DFT-PBEsol predicts that Sc2AlInN4 (Cm) has a V/N of 10.8 Å^3/atom.